triclinic Bi₆PbO₁₂ [P1] by DFT-HSE06 → theoretical minimum vertical gap between the valence and conduction bands 1.88 eV, theoretical E_gap with SO coupling 1.70 eV
monoclinic strontium aluminate (SrAl₂O₄) [C2] by DFT-r2SCAN → net magnetic moment μ 0.00 Bohr magnetons per atom
trigonal PtYSbO₆ [P312] by a learned potential, quasi-harmonic to first order, on a structure that the potential relaxed and DFT didn't → orientationally averaged coefficient of linear thermal expansion α at 300 K from a machine-learned interatomic potential 3.3 ppm/K, average linear CTE (300–1000 K, MLIP) 4.4 ppm/K, average Grüneisen parameter at 300 K from a machine-learning potential 0.66, constant-volume temperature derivative of pressure at 300 K from a machine-learned force field 1.58 MPa/K, axial thermal expansivity along a at T = 300 K using a machine-learned force field 2.3 ppm/K, linear thermal expansivity parallel to b at T = 300 K (machine-learned force field) 2.3 ppm/K
monoclinic Bi₃SbS₆ [Pc] by DFT-HSE06 → theoretical minimum vertical gap between the valence and conduction bands 0.75 eV